First-principles data

Task: estimate the HSE06 result for an Ge-backed O dangling bond (one Ge neighbour) near the GeO2/Ge(110) interface (depth 1.6 Å from interface 1 into amorphous GeO2, EF at VBM(Ge), relative to gas-phase H2 molecules) (remark: one site in one model; the defect moves or rebonds away from this site; a nearby site is lower; a lower state of another sort isn't counted; not checked against measurements).
Answer: defect formation energy from the H-passivated site, charge state +1 2.16 eV